Simulation summary

conversion of the ring substituent C(C)(CH) to C(C)2 in adsorbed cyclo[C(C(C)(CH))CHCHC(CH2)CHCH], with release of H* onto Ru(0001) by r²SCAN+rVV10//rev-vdW-DF2 (remark: not checked against measurements) → reaction energy at infinite separation of the adsorbed species -0.15 eV
amorphous TiO2 with 4.1 OH per nm², carrying the product of Mo(CO)6 → Mo(CO)5* + CO, reaction Mo(CO)5* + H2 → Mo(CO)4(H2)* + CO, 1.46 nm² cell by r²SCAN+rVV10 (remark: not checked against measurements; one patch of a glass that a learned potential made) → energy of the adsorbed products relative to the separated reactants 0.73 eV, ΔE_rxn (separated reactants → separated products) 0.92 eV, desorption energy E_des of the gas-phase product 0.19 eV
CHCHCHCHCH* dissociation into CHCHCHCH* and CH* on the N/Ti-terminated TiN(100) surface by rev-vdW-DF2 (remark: not checked against measurements) → reaction energy at infinite separation of the adsorbed species 1.11 eV
the reaction CCCC* → CCC* + C* on Si-terminated Mo3Si(110) by optB88-vdW//rev-vdW-DF2 (remark: not checked against measurements) → reaction energy at infinite separation of the adsorbed species 0.88 eV